Calculated properties

1T-TaS2 by HSE06+D3(BJ) → electronic DOS in a window of about ±0.4 eV centered on the Fermi energy 0.371 states/eV per atom
AlB2-type ZrB2 in P6/mmm, Al substituting for B, 1 in 16 by DFT (PBEsol) → electronic DOS in a window of about ±0.4 eV centered on the Fermi energy 0.110 states/eV per atom